DFT results

With ωB97M-V/SMD//B3LYP-D4, we obtain for the fourth transition state in the aqueous cleavage of the Ge-O bond of GeF3-OGe(OH)3 (a cluster model of GeO2) by H2O2 (keeping its O-O bond) (3 further explicit waters, etchant at 1 mol/L, associative path; at this point: H transfer) a Wiberg bond index (WBI) for the Ge-O bond to the departing group of 0.52, an IAO partial charge of the central Ge of 1.79 e and an IAO-derived partial atomic charge on the O being displaced of -0.86 e.

With r2SCAN on r2SCAN+rVV10 geometries, we obtain for a C atom (bonded to O and Mo, and to Ni and Al of the surface; one of 2 alike) of intact adsorbed Mo(CO)6 on bare NiAl(110) (coverage 1.08 per nm²) (remark: at best metastable, as a reacted form is lower) a Bader charge on C in the ground state of 0.42 e, a Bader charge on C in the core-hole state, including the charge of the hole of -0.32 e and an adsorbate Bader electron gain in the core-hole state (overstates charge transfer) of 1.15.

Calculations on one Ti atom on free-standing monolayer 1H-MoSe2 with a vacancy of one Mo and all its six Se neighbours with rev-vdW-DF2 on r2SCAN+rVV10 geometries (remark: the same calculation in r2SCAN+rVV10 missed its lab check; the empty opening is metastable) yield an adsorption energy at the most stable site, relative to the isolated atom (positive = bound) of 7.51 eV and a ΔE at the most stable site, relative to an adatom on the defect-free sheet of -5.34 eV.

Calculations on Hf_Mo with an adjacent S vacancy in freestanding single-layer 2H-MoS2 with HSE06 yield a thermodynamically stable charge state with the Fermi level at mid-gap of -1 e, a stable charge state, max. of 0.00 e and a lowest accessible stable charge state q of -2 e.

Calculations on an intermediate minimum on the potential energy surface for the gas-phase ligand exchange RuCl4 + BH3 → RuHCl3 + BH2Cl (singlet state, old and new bonds both present) with ωB97X-D3(BJ) (remark: a ground state's spin is unsure) yield a S_rel (298 K, 1 bar, separated reactants as zero) of -144.0 J/(mol K).

With r2SCAN+rVV10, we obtain for a C atom (bonded to 2 H, N and C; one of 4 alike) of intact adsorbed Hf(NEtMe)4 on dried amorphous SiO2 substrate with exposed, strained silicon sites and 1.4 × 10¹⁴ free OH groups per cm² (adsorbed at a surface density of 0.69 × 10¹⁴ per cm²) (remark: one small patch, and a learned potential made the glass; the surface is metastable, as it has a lower form; at best metastable, as a reacted form is lower) a minimum C–H bond length of 1.09 Å, a C-H bond length (max) of 1.10 Å, a C–N bond length of 1.48 Å, a bond distance R(C–C) of 1.53 Å and a vertical distance above the highest heavy atom of the adsorbate-free surface of 1.3 Å.

Calculations on C5 Cl2 La4 (space group No. 12) (r2SCAN-optimized geometry with lattice parameters b < c < a) with HSE06 + Boltzmann transport with a constant relaxation time (remark: the same calculation in r2SCAN missed its lab check on Hall coefficients for a constant mean free path) yield a directional mean of the ordinary Hall coefficient for ωcτ ≪ 1 at 295 K (RH < 0 for electrons) of -9.40 ×10⁻¹⁰ m³/C.

Calculations on tetragonal P42/nmc Hf0.5Zr0.5O2 (Hf16Zr16O64 SQS supercell, one configuration, matched to the polar phase's (111) plane at -2% biaxial strain, own lowest-energy orientation) with HSE06 on r2SCAN+rVV10 geometries (remark: the same calculation in r2SCAN+rVV10 missed its lab check; the tetragonal cell is distorted, and is tetragonal only on average) yield a film energy relative to the polar orthorhombic phase (Pca2_1) film of 7.1 meV per formula unit.

Calculations on a pair of neutral Sr and Ag atoms in vacuum (lowest electronic state obtained, classical binary collision, repulsive part of the potential only, energy in the centre-of-mass frame) with scalar-relativistic ωB97M-V (remark: not checked against measurements) yield a transport cross-section σtr at E = 100 eV of 4.83 Å², a transport cross-section σtr at E = 300 eV of 3.09 Å², a transport cross-section σtr at E = 1000 eV of 1.77 Å² and a transport cross-section σtr at E = 3000 eV of 0.927 Å².

Calculations on Zn on Al's site in wurtzite AlN (space group P63mc) (charge -1, atom: Al with 4 N at 1.84 to 1.91 Å, 3.1 Å from the defect) with r2SCAN ΔSCF (remark: such values missed their lab check, which had only other elements) yield a ΔBE(Al 2p) vs. defect-free bulk of -0.64 eV, an initial-state Al 2p binding-energy shift with respect to the pristine crystal of -0.63 eV and a screening contribution to the Al 2p binding-energy shift with respect to the pristine crystal of -0.01 eV.

With rev-vdW-DF2, we obtain for H atom transfer from adsorbed SiHCl to the Si-terminated Mo3Si(110) surface, leaving SiCl* a d(Si–H) at the transition state for the bond being cleaved of 2.40 Å, a TS imaginary mode frequency with a frozen slab (absolute value) of 450 cm⁻¹, a q_ads(TS), net Bader charge of -0.38 e and a ZPE correction to the forward barrier of -0.06 eV.

Calculations on the gas-phase reaction PH2(NEt2) → PH2(NHEt) + C2H4 with transition-state theory on ωB97M(2)//PBE0-D3(BJ) (remark: not checked against measurements) yield a common logarithm of the unimolecular rate coefficient in the high-pressure limit (s⁻¹), 200 °C of -18.6, a common logarithm of the unimolecular rate coefficient in the high-pressure limit (s⁻¹), 300 °C of -13.0 and a common logarithm of the unimolecular rate coefficient in the high-pressure limit (s⁻¹), 400 °C of -9.0.

Calculations on a 5-layer stack of WSe2 in AbA BcB CbC BcB CbC stacking (stacking sequence read from the bottom up, capital letters denote anions) with HSE06 on r2SCAN+rVV10 geometries (remark: not checked against measurements) yield a mean on-site electrostatic potential of layer 2 with respect to that of layer 1 (layers labeled from the bottom) of -36.3 mV, a mean on-site electrostatic potential of layer 3 with respect to that of layer 2 (layers labeled from the bottom) of -0.4 mV, a mean on-site electrostatic potential of layer 4 with respect to that of layer 3 (layers labeled from the bottom) of -0.2 mV and a mean on-site electrostatic potential of layer 5 with respect to that of layer 4 (layers labeled from the bottom) of -7.5 mV.

With HSE06, we obtain for wurtzite Al0.75Sc0.25N with Ga on 33.3% of the cation sites (stress-free, one quasi-random Al20Ga16Sc12N48 cell) (remark: this method missed its lab check) a calculated band gap (counting any defect levels) of 4.4 eV.

With r2SCAN ΔSCF, we obtain for a Zr atom (bonded to 6 O at 1.95 to 2.18 Å; 3.1 Å into the monoclinic ZrO2(010) from the electrode's outer plane) in a stack of m-ZrO2(010) with TiN(001) top and bottom electrodes and 5.5 additional O atoms per nm² (remark: atoms' shifts narrowly missed their lab check; one small model of the interface; a final state screened by an electron from the metal, up to 1 eV under the poorly screened one; the oxide's binding energies are probably too high) a shift in Zr 3d core-electron binding energy (CEBE) on going from ZrF4 gas (vacuum-level zero) to the solid (Fermi-level zero) of -9.34 eV.

With r2SCAN with a full core hole, we obtain for an O atom (neighbours In at 2.07 Å (which has 4 O), In at 2.13 Å (4 O), In at 2.26 Å (5 O), In at 2.29 Å (5 O); 3.95 Å from the defect) at an O vacancy (charge +2; the missing O was bonded to 4 In; nearest metals In at 2.2 Å, In at 2.3 Å, In at 2.3 Å, In at 2.7 Å and In at 3.6 Å) in amorphous In2O3 (1 eV broadening, energy scale calibrated to ZnO's measured peak) (remark: such values missed their lab check; a learned potential made the glass; includes a lasting rearrangement of the glass) an O K-edge XANES onset energy at σ = 0.25 Mb of 531.72 eV, a normalized first moment of the O K-edge XAS spectrum over 528–548 eV of 538.06 eV, an O K-edge NEXAFS peak position (1st of 2) of 533.2 eV and a photon energy of O K-edge absorption peak 2 of 2 of 538.3 eV.

With r2SCAN+rVV10, we obtain for a free-standing (101) slab of tetragonal (P42/nmc) HfO2 with 5 cation layers (indices in the a, b, c = 3.6, 3.6, 5.2 Å setting, adsorbate-free) (remark: not checked against measurements; it may have no barrier to the lower form; only metastable; the k-mesh can miss a band edge) an ionisation energy (mean of both faces) of 7.16 eV, an EA (average of both surfaces) of 2.39 eV and a calculated band gap (counting any surface states) of 4.8 eV.

Calculations on a free-standing 0.69 nm thick (100) film of ZrN (space group Fm-3m) (3 atomic layers, 300 K, current along [011]) with RPBE on rescaled r2SCAN geometries (remark: not checked against measurements) yield a ballistic electrical conductance per unit transverse length of 8.74 G₀/nm, a ballistic conductance normalised to cross-sectional area of 0.978 ×10¹⁵ S/m², a ballistic conductance per area normalized to the bulk value of 0.879 and a conductivity ratio σ/σ_bulk assuming equal, constant relaxation times of 0.781.

Calculations on La1 Pd1 Sb1 (space group No. 194) (at the r2SCAN equilibrium geometry) with r2SCAN + Boltzmann transport with a constant mean free path (remark: not checked against measurements; without dispersion, so weakly bound layers or chains may lie too far apart; its Fermi surface is small, so slight doping could change this greatly) yield an orbital MR (B ⊥ I, Bλ = 100 T nm, three-axis average) of 2.7 %, an orbital MR (B ⊥ I, Bλ = 1000 T nm, three-axis average) of 110 %, an orbital Δρ/ρ (B ∥ I, three-axis average, Bℓ = 100 T nm) of 0.37 % and an orbital Δρ/ρ (B ∥ I, three-axis average, Bℓ = 1000 T nm) of 4.3 %.

With r2SCAN, we obtain for a Hf atom (bonded to 5 O at 1.99 to 2.19 Å and 1 Al at 3.22 Å; 2.4 Å into the amorphous HfO2 from the electrode's outer plane) in a stack of non-crystalline HfO2 confined between the (001) faces of two Ti3AlC electrodes (remark: one small model of the interface; the stack's own moments are left out) a Bader charge on Hf in the ground state of 2.53 e and an on-site electron population difference, core-hole state minus ground state, in bands within ~1 eV of EF of 0.43.

With ωB97M-V/SMD//B3LYP-D4, we obtain for the Si(NH2)2(OH)-N(SiH3)2 cluster model of silicon nitride at the third transition state of Si–N cleavage by HF2⁻(aq) (3 further explicit waters, etchant at 1 mol/L, associative path; at this point: H transfer) a Wiberg bond index (WBI) for the Si-N bond to the departing group of 0.55, an IAO partial charge of the central Si of 1.76 e and an IAO-derived partial atomic charge on the N being displaced of -1.23 e.

With r2SCAN on HSE06 geometries, we obtain for C on Si's site next to interstitial Cr in diamond cubic Si (space group Fd-3m) (charge 0, spin 2, about Cs symmetry, nucleus: C with 3 Si at 1.91 to 1.94 Å and 1 Cr at 2.08 Å, part of the defect, 2.08 Å from the atom with the most spin) a Voronoi atomic spin population ρ of -0.043 electrons.

Calculations on the aqueous conversion of [Mn(C3H4N2)(OH)(H2O)4]⁺ (distorted octahedral, sextet, ligand bound by 1 ring N, protonated at ring N) to [Mn(C3H3N2)(H2O)5]⁺ (octahedral, sextet, ligand bound by 1 ring N) (balanced by liquid water; ligand, in any protonation state: imidazole) with PBE0-D3(BJ)/SMD//B3LYP-D4 with no outer waters (remark: not checked against measurements) yield a standard Gibbs energy difference (products − reactants) at 25 °C of -0.5 kJ mol⁻¹.

Calculations on a pair of neutral Na and Ca atoms in vacuum (spin-polarized (unrestricted), lowest state found) with scalar-relativistic r2SCAN yield a twice the total spin projection (2S_z) at 1 Å of 1, a twice the total spin projection (2S_z) at 1.1 Å of 1, a twice the total spin projection (2S_z) at 1.2 Å of 1, a twice the total spin projection (2S_z) at 1.3 Å of 1, a twice the total spin projection (2S_z) at 1.4 Å of 1 and a twice the total spin projection (2S_z) at 1.5 Å of 1.